compound, system, theory, remark, final-state contribution to the Zn 2p3/2 core-level shift relative to the substrate peak [eV]
hydroxylated w-ZnO(0001) with a bridging OH coverage of 5.6 nm⁻², "surface Zn atom (bonded to 3 O, and to N of the adsorbate; 1.2 Å below the adsorbate-free surface's top heavy atom; one of 2 alike) beside the adsorbed product of the step O-H* + Sn(tBu)(NMe2)3 → O-Sn(tBu)(NMe2)2* + HNMe2, coverage 0.92 per nm²", r2SCAN ΔSCF on r2SCAN+rVV10 geometries, "its lab check passed, but had no case like this; the slab has an unscreened polarization field; the product may have lower forms", -0.05